Calculated properties

NH₂/H-terminated Si(100)-(2×1) (one of each per dimer, all NH₂ on the same side of the dimer row), band of the symmetric C-H stretch of CH3 bonded to C (3 modes per cell) at the reacting site after the step N-H* + Hf(NEtMe)4 → N-Hf(NEtMe)3* + HNEtMe, 1.2 nm² cell by DFT-PBEsol (remark: not checked against measurements; the product may have lower forms) => absolute IR intensity A per cell (E-field perpendicular to the surface) 18 km/mol
bare (001) surface of monoclinic HfO₂, F atom (bonded to S, and to Hf of the surface) of intact adsorbed SF6, coverage 0.95 per nm² by r2SCAN ΔSCF on r2SCAN+rVV10 geometries (remark: not checked against measurements; the surface is metastable, as it has a lower form) => F 1s XPS chemical shift referenced to the F atom bonded to S in the free SF₆ molecule -0.55 eV, initial-state component of the F 1s binding energy shift with respect to F bound to S in gaseous SF₆ 1.26 eV, screening contribution to the F 1s binding energy shift with respect to F bound to S in gaseous SF₆ -1.81 eV
Ge vacancy near the SiO₂/Si₀.₅Ge₀.₅(001) interface (Si₀.₅Ge₀.₅ strained to Si), 9.0 Å into the Si0.5Ge0.5 from interface 2, at a site bonded to 2 Ge + 2 Si by DFT-r2SCAN (remark: one site in one model; one charge is only metastable; the defect moves or rebonds away from this site; the same calculation in HSE06 missed its lab check) => trap energy ET − EV for the -3/-4 transition, with respect to the Si₀.₅Ge₀.₅ valence band 1.02 eV
gallium nitride (GaN), Mo_Ga defect, charge +2, spin 1/2, about Cs symmetry by DD-PBE0 on HSE06 geometries => sum of Ga atomic spin populations 0.09 electrons, sum of Mo atomic spin populations 0.74 electrons, sum of N atomic spin populations 0.17 electrons